We ran DFT (PBEsol) on HfO2 in space group Pca2₁ (No. 29) ((001) film, biaxial strain ε = +2%, uniform switching, tetragonal pathway) (remark: the same calculation in r2SCAN+rVV10 missed its lab check; the tetragonal structure is no minimum here, so the path may pass by others; real films switch at far lower fields) and found that its ideal coercive field from the steepest point of the switching energy profile, forward is 15.9 MV/cm and its intrinsic Ec from the steepest slope of the path (backward) is 16.3 MV/cm.

When Pd on Si's site in 4H-SiC (P63mc) (on the hexagonal site of Si, net spin 3 μB at charge -1 and 2 μB at charge -2) is calculated with HSE06 hybrid DFT, the generalized coordinate change ΔQ, charge states -1/-2 is 0.68 amu^½ Å and the largest shift in atomic position between the relaxed -1 and -2 charge states is 0.08 Å.

When a Zn atom (neighbours O at 1.93, 1.94, 2.00 and 2.01 Å; nearest metal Zn at 2.95 Å; 4.66 Å from the defect) at an O vacancy (charge +1; the missing O was bonded to 1 Ga and 3 Zn; nearest metals Zn at 1.7 Å, Zn at 2.0 Å, Zn at 2.6 Å, Ga at 2.7 Å and Ga at 3.4 Å) in amorphous In-Ga-Zn oxide (In:Ga:Zn = 1:3:6) is calculated with HSE06 on r2SCAN geometries (remark: not checked against measurements; a learned potential made the glass; the isotropic part lacks core polarization; this form is never the stable one in HSE06), the isotropic value of the ⁶⁷Zn hyperfine A tensor is 6.4 MHz, the zinc-67 principal hyperfine parameter A of smallest magnitude is 6.0 MHz, the intermediate-magnitude principal value of the ⁶⁷Zn hyperfine tensor is 6.0 MHz and the ⁶⁷Zn hyperfine principal value (largest in magnitude) is 7.1 MHz.

We ran r2SCAN+rVV10 on the band of the antisymmetric Mo-F stretch of F bonded to Mo (mixed with the motion of the slab's own bonds; the higher in wavenumber of 2 such; 2 modes per cell) at the reacting site after the step N-MoF5* + NH3 → N-MoF4(NH2)* + HF (earlier: MoF6 binds at N-H and loses F as HF; one surface proton had also moved) on β-Si3N4(0001) with 6.0 NH2/nm² and 6.0 NH/nm² (slab model with a cell area of 1.5 nm²) (remark: not checked against measurements; the product may have lower forms; less sure, as it couples to atoms that were held) and found that its IR intensity per cell with the field normal to the surface is 75 km/mol.

We ran DFT (PBEsol) on rutile-phase TiO2 with 1 substitutional Si on the Ti sublattice per 8-formula-unit supercell ((110) film coherently strained to IrO2, space group Cm, axes of the ideal rutile cell with a ≤ b) (remark: not checked against measurements; for one orientation of the dopants; the cell is polar, so this may be a frozen ferroelectric's response; undoped rutile TiO2 comes out much too soft; includes local shifts around the defects) and found that its P_ion (formal charges) is 50.3 μC/cm².

We ran LAK + defect scattering theory on a P_i center in Nb (Im-3m) and found that its dρ_0/dc (c → 0) is 9.73 μΩ cm per at.%.

We ran PBE0-D3(BJ)//ωB97X-D3(BJ) on the gas-phase ion-pair formation e⁻ + RhH(CO)2 → RhH(CO)⁻ + CO⁺ + e⁻ (remark: not checked against measurements) and found that its thermodynamic energy threshold E_thr at 0 K is 14.49 eV.

We ran HSE06 ΔSCF on r2SCAN+rVV10 geometries on a Si atom (in Cl4Si2; bonded to 2 Cl and Si, and to O of the surface; one of 2 alike) of reacted Si2Cl6 (split into Cl4Si2 (on O and Zr) and 2 × Cl (on Zr)) on bare monoclinic ZrO2(-111) (coverage 0.75 per nm²) (remark: its lab check passed, but had no case like this; other products may be lower) and found that its Si 2p3/2 XPS binding energy referred to the vacuum level of the surface before adsorption and calibrated to a single measured peak is 107.96 eV.

We ran ωB97M-V//ωB97X-D3(BJ) on the gas-phase dissociation Si(NCO)3⁺ → Si(NCO)2⁺ + NCO (remark: not checked against measurements) and found that its 0 K dissociation energy is 5.14 eV.

We ran LC-ωPBE-D3(BJ)/SMD//B3LYP-D4 on the wet-etch step in which aqueous OH⁻ breaks the Si-N bond of the SiCN cluster model Si(CH3)3-NHSiH3 (plus 3 explicit H2O, etchant conc. 1 M, proceeding associatively) (remark: this method missed its lab check; ωB97M-V's Si-N barriers are far below those from measured etch rates) and found that its ΔG‡ at 25 °C (maximum rise in G from the reactants or any prior minimum) is 101.3 kJ mol⁻¹ and its log10 k (Eyring, per bond, k in s⁻¹, 25 °C, 1 M etchant) is -5.0.

When Al(CH3)3Br* → Al(CH3)2Br* + CH3* on Al/Sc-terminated Al3Sc(111) is calculated with harmonic transition-state theory on r2SCAN+rVV10//rev-vdW-DF2 (remark: the same calculation in rev-vdW-DF2 missed its lab check on barriers; an adsorbate has partly split; an earlier saddle may be higher), the lg(k_fwd/s⁻¹) at 200 °C is 8.9, the lg(k_fwd/s⁻¹) at 300 °C is 9.3 and the lg(k_fwd/s⁻¹) at 400 °C is 9.7.

We ran r2SCAN ΔSCF on r2SCAN+rVV10 geometries on a surface O atom (bonded to Si, and to Si of the adsorbate; 0.1 Å above the adsorbate-free surface's top heavy atom) beside the adsorbed product of the step O-SiH2(NEt2)* + NH3 → O-SiH2(NH2)* + HNEt2 (earlier: SiH2(NEt2)2 binds at O-H and loses NEt2 as HNEt2) on α-cristobalite SiO2(101) with 4.9 single silanols per nm² (coverage 0.61 per nm²) (remark: its lab check passed, but had no case like this; the product may have lower forms) and found that its O 1s XPS binding energy referred to the vacuum level of the surface before adsorption and calibrated to a single measured peak is 538.01 eV, its O 1s chemical shift referenced to the substrate's own O 1s line is 0.04 eV, its initial-state contribution to the substrate-referenced oxygen 1s binding-energy shift is -0.09 eV and its final-state contribution to the O 1s core-level shift relative to the substrate peak is 0.13 eV.

We ran HSE06 (relaxed in HSE06) on oxygen vacancy (V_O) in amorphous indium gallium zinc oxide with In:Ga:Zn = 1:4:1 (174-atom cell, configuration 1, Fermi energy at the conduction band edge, ½O2 reference) (remark: a learned potential made the glass; not checked against measurements) and found that its minimum formation energy among the sites for charge +2 is 2.17 eV.

We ran ωB97M-V//ωB97X-D3(BJ) on the gas-phase DEA reaction GeH2I + e⁻ → GeHI⁻ + H (remark: not checked against measurements) and found that its thermodynamic energy threshold E_thr at 0 K is 0.37 eV.

We ran rev-vdW-DF2 on an adatom of Ag on free-standing monolayer phosphorene (remark: depends on the cell's size; such values missed their lab check) and found that its (0/1-) level relative to the valence band maximum is 1.01 eV, its (0/1-) level's depth below the conduction band minimum is -0.23 eV and its (0/-1) charge transition level relative to the vacuum level is -4.14 eV.

We ran ωB97M-V/SMD//B3LYP-D4 on the process HF + Si(OH)3(OP(O)(OH)2) → H3PO4 + SiF(OH)3 in the aqueous phase (solutes in molecular (undissociated) form, 1 M in pure water, implicit solvation only) (remark: checked against only a few measurements; the continuum hydrates HF too weakly) and found that its ΔG of reaction (25 °C) is -41.6 kJ mol⁻¹ and its change in electronic energy on reaction is -28.7 kJ mol⁻¹.